DFT results

Within r2SCAN on HSE06 geometries, the aluminum-vacancy pair (Al_Si–V_C) in zinc-blende silicon carbide (3C polytype, charge 0, spin 1/2, about Cs symmetry, nucleus: C with 4 Si at 1.87 to 1.89 Å, 1.87 Å from the atom with the most spin, mean of 2 alike) is found to have an integrated spin magnetization in the atom's Voronoi volume of 0.041 electrons.

Within DD-PBE0 on HSE06 geometries, the aluminum-aluminum pair (Al_Sn–Al_Sn) in tetragonal rutile tin dioxide (charge 0, spin 1, about C1 symmetry, nucleus: Sn with 6 O at 2.02 to 2.23 Å, 3.74 Å from the atom with the most spin) is found to have an integrated spin magnetization in the atom's Voronoi volume of -0.006 electrons.

Within PBEsol on HSE06 geometries, the scandium-zirconium pair (Sc_Al–Zr_Al) in wurtzite aluminum nitride (charge -1, spin 1, about Cs symmetry, nucleus: Sc with 4 N at 2.07 to 2.13 Å, part of the defect, 2.79 Å from the atom with the most spin) is found to have an integrated spin magnetization in the atom's Voronoi volume of 0.449 electrons.

Within DD-PBE0 on HSE06 geometries, the nitrogen-tantalum pair (N_O–Ta_Hf) in HfZrO4 (HZO) (space group Pc) (polar orthorhombic phase, Hf and Zr in alternate (001) planes, charge +1, spin 1/2, on the O site with 2 Hf and 1 Zr at a mean 2.11 Å, about C1 symmetry, nucleus: Ta with 1 N at 2.00 Å and 6 O at 2.01 to 2.17 Å, part of the defect, 2.0 Å from the atom with the most spin) (remark: this charge is never the stable one) is found to have an integrated spin magnetization in the atom's Voronoi volume of -0.011 electrons.